{"formula": "rhombohedral indium tantalum sulfide (In3TaS2)", "sg": "R3m, No. 160", "xc": "r²SCAN+rVV10", "plasma frequency anisotropy ωp,mid/ωp,max along the principal axes": 1, "solar absorptivity of a planar surface [%]": 28, "visible light transmittance of a film 10 nm thick [%]": 39, "Q_LSP (−ε′/ε″) at 633 nm": 1.14, "R(633 nm) [%]": 75, "difference in reflectivity between polarization directions at a wavelength of 633 nm [points]": 33}
{"formula": "NiAs-type ScTe", "sg": "P63/mmc", "xc": "r2SCAN meta-GGA", "atomic volume [Å^3/atom]": 25.7}
{"formula": "tetragonal Mn2GeO6", "sg": "P4_2/mnm, No. 136", "xc": "r²SCAN+U", "shear modulus [GPa]": 135, "E [GPa]": 343}
{"formula": "tetragonal XeF2", "sg": "I4/mmm, No. 139", "case": "treated as non-magnetic", "xc": "HSE06+D3", "atomic volume [Å^3/atom]": 21.8}
{"formula": "cubic lithium palladium hydride (Li6Pd2H7)", "sg": "Fm-3m, No. 225", "xc": "GGA-PBEsol", "calculated VBM–CBM gap [eV]": 0.00}
{"formula": "tetragonal hafnium titanium oxide (Hf2TiO6)", "sg": "I4_1/a, No. 88", "xc": "HSE06 hybrid DFT", "calculated direct band gap [eV]": 5.13}
{"formula": "monoclinic LiCuFeSnS4", "sg": "Pc, No. 7", "xc": "r2SCAN meta-GGA", "formation enthalpy [eV/atom]": -0.69}
{"formula": "orthorhombic Os3Te2Se4", "sg": "Pbca, No. 61", "xc": "r²SCAN+rVV10", "calculated VBM–CBM gap [eV]": 0.00}
{"formula": "orthorhombic magnesium manganese oxide (Mg3MnO4)", "sg": "Cmmm, No. 65", "case": "temperature: 300", "xc": "Boltzmann equation in r²SCAN+U", "average phonon linewidth-to-frequency ratio at 300 K from the Boltzmann transport equation with r2SCAN+U [%]": 1.37, "proportion of κ_lat due to intermode phonon tunnelling at 300 K (Boltzmann transport, r²SCAN+U) [%]": 2.93}
{"formula": "trigonal LaTiSbO6", "sg": "P312, No. 149", "xc": "r²SCAN+U", "density ρ [g cm⁻³]": 5.47, "formation energy ΔEcp relative to the most competing phases [meV atom⁻¹]": 6}
{"formula": "monoclinic ordered CuGaSe1.5S0.5", "sg": "C2, No. 5", "xc": "r2SCAN meta-GGA", "atomic volume [Å^3/atom]": 21.0}
{"formula": "hexagonal intermetallic InSn4", "sg": "P6/mmm, No. 191", "case": "(20-21) slab", "xc": "r2SCAN meta-GGA", "electron work function [eV]": 4.20}